Simulation summary

Calculations on the reaction MoO2(acac)* + H2 → (MoO2(acac)·H2)* (with its H-H bond parted) on hydroxylated monoclinic ZrO2(-111), with 4.5 bridging OH per nm², carrying the product of O-H* + MoO2(acac)2 → O-MoO2(acac)* + Hacac (1.33 nm² cell) with ωB97M-V//r2SCAN+rVV10 (remark: not checked against measurements; a lower path may exist) yield an ETS − EIS, with the adsorbed state as initial state (IS) of 1.59 eV and a saddle-point energy relative to the isolated reactants of 1.39 eV.
Calculations on the reaction MoOCl4 → MoOCl3* + Cl* at a full inhibitor layer of aniline (bound by aniline → C6H6N* + ½ H2; 2.7 per nm²) on bare W(110) (1.48 nm² cell, gas at 10 Pa) with transition-state theory on optB88-vdW//r2SCAN+rVV10 (remark: not checked against measurements; with estimated vibrations) yield a log10 of the net rate per site in s⁻¹ at 250 °C, ignoring competing reactions of -14.4, a log10 of the net rate per site in s⁻¹ at 400 °C, ignoring competing reactions of -8.3 and a log10 of the net rate per site in s⁻¹ at 550 °C, ignoring competing reactions of -4.3.
With transition-state theory on r2SCAN+rVV10, we obtain for the reaction [C6H6N]* + MoCl5 → Cl* + [C6H6N]MoCl4 at a full inhibitor layer of aniline (bound by aniline → C6H6N* + H*; 3.6 per nm²), less one molecule per cell, on pristine Si–Co–Si trilayer-terminated CoSi2(111) (1.10 nm² periodic slab, gas held at 10 Pa) (remark: not checked against measurements; from a constrained structure, not a true saddle; with estimated vibrations) a log10 of the net rate per site in s⁻¹ at 250 °C, ignoring competing reactions of 0.1, a log10 of the net rate per site in s⁻¹ at 400 °C, ignoring competing reactions of 4.0 and a log10 of the net rate per site in s⁻¹ at 550 °C, ignoring competing reactions of 4.0.
Calculations on the reaction Ru(dmbd)(CO)3 → Ru(dmbd)(CO)2* + CO (Ru(dmbd)(CO)3 = tricarbonyl(2,3-dimethylbutadiene)ruthenium) on Si(100)-(2×1) surface with one NH2 and one H per dimer and all NH2 groups aligned on one side of the row (1.18 nm² supercell) with r2SCAN+rVV10 (remark: not checked against measurements) yield an E(adsorbed products) − E(separated reactants) of 0.58 eV, an energy of the separated products relative to the separated reactants of 0.72 eV and an E_des of the gaseous product of 0.14 eV.
Calculations on the reaction O-[C3H9Si]* + InMe3 → O-InMe2* + [C3H9Si]Me (InMe3 = trimethylindium) at a full inhibitor layer of (dimethylamino)trimethylsilane (bound by SiMe3(NMe2) + H* → SiC3H9* + C2H7N; 2.5 per nm²) on OH-terminated amorphous HfO2 (6.7 OH nm⁻²) (1.19 nm² periodic slab, gas held at 10 Pa) with transition-state theory on ωB97M-V//r2SCAN+rVV10 (remark: not checked against measurements; from a constrained structure, not a true saddle; one patch of a glass that a learned potential made; with estimated vibrations) yield a log10 of the surface reaction rate constant relative to the adsorbed state, k in s⁻¹, T = 250 °C of -4.0.
With optB88-vdW//r2SCAN+rVV10, we obtain for the reaction [C4H9S]* + Mo(CO)6 → [C4H9S]Mo(CO)5* + CO at a full inhibitor layer of butanethiol (bound by BuSH → C4H9S* + ½ H2; 5.6 per nm²), less one molecule per cell, on pristine TiN(100) (1.78 nm² supercell) (remark: not checked against measurements; the reference layer relaxed to a lower form) an E(adsorbed products) − E(separated reactants) of 1.25 eV and an energy of the separated products relative to the separated reactants of 0.98 eV.
With transition-state theory on r2SCAN+rVV10, we obtain for the reaction AlCl3 → AlCl* + Cl* + Cl* at a full inhibitor layer of aniline (bound by aniline → C6H6N* + ½ H2; 2.6 per nm²), less one molecule per cell, on pristine Mo(110) (1.54 nm² periodic slab, gas held at 10 Pa) (remark: not checked against measurements; with estimated vibrations) a lg(A/s⁻¹) for the forward reaction of the adsorbed reactant, T = 250 °C of 13.1 and a log10 of the surface reaction rate constant relative to the adsorbed state, k in s⁻¹, T = 250 °C of 8.9.
With r2SCAN+rVV10, we obtain for the reaction C8H18O3P* + H2O → OctPO3H2 + OH* at a full inhibitor layer of octylphosphonic acid (bound by OctPO3H2 → PC8H18O3* + ½ H2; 5.4 per nm²) on pristine Cu(111) (1.48 nm² supercell) (remark: this method missed its lab check on layers' densities and losses; a higher saddle may lie on the way; an unconfirmed saddle; other bonds change too) a saddle-point energy relative to the isolated reactants of 0.41 eV.